Calculated properties

* regular Si-Si bond with added 2 F near the interface of SiO2 on relaxed Si0.25Ge0.75(001), 0.7 Å from interface 2 on the Si0.25Ge0.75 side: r2SCAN (remark: one site in one model; one charge is only metastable; the same calculation in HSE06 missed its lab check) E(+2/0) − EV, with EV of Si0.25Ge0.75 -0.90 eV